Simulation summary

ωB97X-D3(BJ) gives gaseous MoCpBr2⁺ (triplet, cation of: dibromo(cyclopentadienyl)molybdenum) a zero-point energy of 2.395 eV.

ωB97X-D3(BJ) gives gaseous SiH3Me (name: methylsilane) a zero-point energy of 1.672 eV, a lowest harmonic wavenumber of 201 cm-1 and a highest harmonic wavenumber of 3149 cm-1.

ωB97X-D3(BJ) predicts that gaseous SiMe2(CF3)⁻ (singlet, anion of: dimethyl(trifluoromethyl)silicon) has a zero-point energy of 2.354 eV.

ωB97X-D3(BJ) gives gaseous RuCp2 (name: bis(cyclopentadienyl)ruthenium) a zero-point energy of 4.667 eV.

ωB97X-D3(BJ) predicts that gaseous TiCl2(NMe2)2⁺ (doublet, cation of: dichlorobis(dimethylamido)titanium) has a zero-point energy of 4.521 eV.

ωB97X-D3(BJ) predicts that gaseous GeF(dmamp)⁺ (doublet, cation of: (1-dimethylamino-2-methyl-2-propoxo)fluorogermanium) has a zero-point energy of 5.597 eV.

ωB97X-D3(BJ) gives gaseous MoOCl(NEt2)⁺ (doublet, cation of: chloro(diethylamido)oxomolybdenum) a zero-point energy of 3.943 eV.

ωB97X-D3(BJ) predicts that gaseous BOF2⁻ (singlet, anion of: difluorooxoboron) has a zero-point energy of 0.320 eV.

ωB97X-D3(BJ) predicts that gaseous ZrCl2(OEt)⁺ (singlet, cation of: dichloro(ethoxo)zirconium) has a zero-point energy of 2.004 eV.

ωB97X-D3(BJ) gives gaseous Ti(NH2)⁺ (triplet, cation of: amidotitanium) a zero-point energy of 0.657 eV.

ωB97X-D3(BJ) gives gaseous [(LiCl)2]⁺ (doublet, cation of: lithium chloride dimer) a zero-point energy of 0.105 eV.

ωB97X-D3(BJ) gives gaseous RuO2F⁻ (singlet, anion of: fluorodioxoruthenium) a zero-point energy of 0.188 eV.

ωB97X-D3(BJ) predicts that gaseous SnMe2⁻ (doublet, anion of: dimethyltin) has a zero-point energy of 1.883 eV.

ωB97X-D3(BJ) predicts that gaseous SiCl2I2 (name: dichlorodiiodosilane) has a zero-point energy of 0.161 eV, a lowest harmonic wavenumber of 80 cm-1 and a highest harmonic wavenumber of 615 cm-1.

ωB97X-D3(BJ) gives gaseous IrMe(CO) (name: carbonyl(methyl)iridium) a zero-point energy of 1.210 eV, a lowest harmonic wavenumber of 127 cm-1 and a highest harmonic wavenumber of 3136 cm-1.

ωB97X-D3(BJ) predicts that gaseous TaF(OH)⁻ (triplet, anion of: fluoro(hydroxo)tantalum) (remark: a ground state's spin is unsure) has a zero-point energy of 0.364 eV, a lowest harmonic wavenumber of 52 cm-1 and a highest harmonic wavenumber of 4072 cm-1.

ωB97X-D3(BJ) gives gaseous ReH (name: rhenium monohydride) a zero-point energy of 0.131 eV and a harmonic wavenumber of 2118 cm-1.

ωB97X-D3(BJ) gives gaseous SiMe2(NCO)⁻ (singlet, anion of: (isocyanato)dimethylsilicon) a zero-point energy of 2.337 eV.

ωB97X-D3(BJ) predicts that gaseous HfI(NMe2)3⁺ (doublet, cation of: tris(dimethylamido)iodohafnium) has a zero-point energy of 6.686 eV.

ωB97X-D3(BJ) gives gaseous GaBr3(C2H4) (name: tribromo(ethylene)gallium) a zero-point energy of 1.548 eV.

ωB97X-D3(BJ) predicts that gaseous SnH(OMe)2 (name: hydridodimethoxotin) has a zero-point energy of 2.434 eV.

ωB97X-D3(BJ) predicts that gaseous SiCl3(NEtMe)⁺ (doublet, cation of: trichloro(ethylmethylamino)silane) has a zero-point energy of 3.187 eV.

ωB97X-D3(BJ) predicts that gaseous SiI2⁺ (doublet, cation of: diiodosilylene) has a zero-point energy of 0.058 eV.

ωB97X-D3(BJ) predicts that gaseous MoOBr⁺ (triplet, cation of: bromooxomolybdenum) has a zero-point energy of 0.104 eV.

ωB97X-D3(BJ) gives gaseous Ir(OMe)3 (name: trimethoxoiridium) a zero-point energy of 3.451 eV.

ωB97X-D3(BJ) predicts that gaseous SiCp⁺ (singlet, cation of: (cyclopentadienyl)silicon) has a zero-point energy of 2.343 eV.

ωB97X-D3(BJ) gives gaseous P(OH) (name: hydroxophosphorus) a zero-point energy of 0.349 eV.

ωB97X-D3(BJ) gives gaseous SOF4 (name: thionyl tetrafluoride) a zero-point energy of 0.492 eV, a lowest harmonic wavenumber of 178 cm-1 and a highest harmonic wavenumber of 1409 cm-1.

ωB97X-D3(BJ) predicts that gaseous SiHFCl2⁻ (doublet, anion of: dichlorofluorosilane) has a zero-point energy of 0.359 eV, a lowest harmonic wavenumber of 140 cm-1 and a highest harmonic wavenumber of 2158 cm-1.

ωB97X-D3(BJ) gives gaseous Se(SH)⁺ (triplet, cation of: (sulfanyl)selenium) (remark: a ground state's spin is unsure) a zero-point energy of 0.244 eV.

ωB97X-D3(BJ) gives gaseous NiHBr⁻ (doublet, anion of: bromohydridonickel) a zero-point energy of 0.177 eV.

ωB97X-D3(BJ) predicts that gaseous Ta(iPr)F4 (name: tetrafluoro(isopropyl)tantalum) has a zero-point energy of 2.789 eV.